{"formula": "inverse Heusler Mn2CoSi", "sg": "F-43m, no. 216", "xc": "r²SCAN", "remark": "doubtful", "lowest optical phonon at the zone centre (negative if imaginary) [cm⁻¹]": 274.6}
{"formula": "CaCuBiTe3", "sg": "P2_1/m, no. 11", "xc": "GGA-PBEsol", "remark": "doubtful", "mean electronic relative permittivity": 14.91, "mean lattice thermal conductivity at 300 K [W/(m K)]": 0.754, "mean lattice thermal conductivity at 300 K with a single isotope of each element [W/(m K)]": 0.755, "long-wavelength refractive index (mean over directions)": 3.861}
{"formula": "HfSnPtSe6", "sg": "Cm, no. 8", "xc": "r²SCAN", "calculated band gap [eV]": 0.94}
{"formula": "Ti2Ag2C", "sg": "R-3m, no. 166", "xc": "HSE12s+SOC", "density of states within about 0.2 eV of the Fermi level [states/eV per atom]": 0.327}
{"formula": "Sr5MgN2Sb2", "sg": "I4/mmm, no. 139", "xc": "GGA-PBEsol", "remark": "doubtful: the cell and its end members may not have kept one structure", "energy of mixing from Sr3NSb and Mg3NSb in the Pm-3m structure [meV/atom]": 7.136}
{"formula": "FePt2Ni", "sg": "P4/mmm, no. 123", "xc": "HSE", "lowest optical phonon at the zone centre (negative if imaginary) [cm⁻¹]": 102.6}
{"formula": "beta-gallium oxide", "case": "-2% uniaxial strain along [010]", "xc": "GGA-PBEsol", "calculated band gap [eV]": 2.27, "expt.": "unstrained Ga2O3 (monoclinic, C2/m): band gap 4.9 eV"}
{"formula": "KLiBe2Sb2", "sg": "P-3m1, no. 164", "case": "on the lattice of KLiBe2As2", "xc": "r²SCAN", "mean distance to the nearest neighbour [Å]": 2.554, "mean distance from the Sb site to its 3 nearest neighbours [Å]": 2.364}
{"formula": "NbW3CN3", "sg": "Amm2, no. 38", "xc": "MACE-MPA-0 (machine-learned potential)", "remark": "without LO-TO splitting", "highest zone-center phonon frequency [cm-1]": 507}
{"formula": "AlBN2", "sg": "P3m1", "case": "at 2.5 GPa", "xc": "PET-OMat-S (machine-learned potential)", "volume [Å³/atom]": 8.3}
{"formula": "V3Cr5", "sg": "P4/mmm, no. 123", "xc": "WC", "density of states within about 0.2 eV of the Fermi level [states/eV per atom]": 0.620}
{"formula": "Nb5Fe", "sg": "Cmmm", "case": "on the lattice of V5Fe", "xc": "WC", "calculated band gap [eV]": 0.00}